First-principles data

We ran DFT (r2SCAN) on Sn(SO3)2 (P21/c) and found that its per-atom electron population of the occupied O(2p) states is 4.9 and its centre of gravity of the occupied O 2p states with respect to the top of the valence band is -3.72 eV. When Pd2K3H4 (#63) is calculated with DFT (r2SCAN), the per-atom electron population of the occupied K(3p) states is 6.0, the normalized first moment of the occupied K 3p projected density of states about EF is -16.19 eV, the per-atom electron population of the occupied Pd(4d) states is 9.4, the normalized first moment of the occupied Pd 4d projected density of states about EF is -3.48 eV, the per-atom electron population of the occupied H(1s) states is 1.3 and the normalized first moment of the occupied H 1s projected density of states about EF is -5.84 eV. When RhZnGa4 (I4/mcm) is calculated with DFT (r2SCAN), the per-atom electron population of the occupied Rh(4d) states is 8.4, the normalized first moment of the occupied Rh 4d projected density of states about EF is -2.90 eV, the per-atom electron population of the occupied Zn(3d) states is 9.9, the normalized first moment of the occupied Zn 3d projected density of states about EF is -7.58 eV, the per-atom electron population of the occupied Ga(4s) states is 1.2 and the normalized first moment of the occupied Ga 4s projected density of states about EF is -6.04 eV. When SnTiCsBr6 (#5) is calculated with r2SCAN+U+rVV10, the per-atom electron population of the occupied Cs(5p) states is 6.0, the centre of gravity of the occupied Cs 5p states with respect to the top of the valence band is -7.69 eV, the per-atom electron population of the occupied Ti(3d) states is 2.4, the centre of gravity of the occupied Ti 3d states with respect to the top of the valence band is -2.08 eV, the per-atom electron population of the occupied Sn(5s) states is 1.9 and the centre of gravity of the occupied Sn 5s states with respect to the top of the valence band is -5.05 eV.